Computed values

YbPtPb$_2$ (space group #123) by SCAN → volume 22.5 Å³ per atom
Sc2CuAl3 (space group P3m1) by LDA → theoretical band gap 0.00 eV
ordered Zr$_{1.5}$Ti$_{1.5}$Sn (space group #187), (1+1) SL by LDA (remark: doubtful: it includes the strain energy of another functional's geometry) → formation energy -0.32 eV per atom
ordered K$_{0.5}$Na$_{0.5}$CuTe (space group #164) by HSE06 → theoretical band gap 1.61 eV
ZrTl3Cd3 (space group R-3m), 1 + 1 superlattice by LDA → density of states within about 0.4 eV of the Fermi level 0.378 states/eV per atom
Ta$_2$NiRh (space group #25), (3+3) SL by r2SCAN+rVV10 → density of states within about 0.4 eV of the Fermi level 0.888 states/eV per atom
MnAl$_2$Ge (space group #194) by RPA@PBEsol (remark: doubtful: it includes the strain energy of another functional's geometry) → formation energy -0.15 eV per atom
ReB (space group I41/amd) by PBEsol → density of states within about 0.4 eV of the Fermi level 0.449 states/eV per atom
ordered InAs$_{0.5}$P$_{0.5}$ (space group #123), (3+3) SL by PBEsol → bulk modulus 78 GPa
TiZnMg$_2$ (space group #123) by HSE06 → formation energy 0.08 eV per atom
Nb5RuSiGe (space group Pmm2), 1 + 1 superlattice by PBEsol → transverse speed of sound in a polycrystal 3.518 km/s, elastic Debye temperature 465.4 K
TlAgS (space group #129) by PET-OMat-S (machine-learned potential) → elastic constant C44 3.30 GPa, highest zone-centre vibration of the computed cell 219.7 cm⁻¹, Poisson's ratio (Hill average) 0.377
Hf$_2$RuRh (space group #123), (4+4) SL by MS-PBEl (remark: doubtful: it includes the strain energy of another functional's geometry) → formation energy -0.87 eV per atom
NbMo$_2$Ru$_3$ (space group #187) by PBEsol+DMFT → largest lasting moment of a d shell in the paramagnet 0.102 μB, largest instantaneous moment of a d shell 1.771 μB, mass enhancement of the quasiparticles 1.144
Ta$_4$VWMn$_2$ (space group #123), (1+1) SL by revTPSS → density of states within about 0.4 eV of the Fermi level 0.716 states/eV per atom
ordered InBr$_{0.5}$Cl$_{0.5}$ (space group #123), (1+1) SL by HSE06 → hole mass (harmonic mean over directions) 0.309 m_e, shear modulus (Hill average) 5.42 GPa, Young's modulus (Hill average) 14.71 GPa, Poisson's ratio (Hill average) 0.358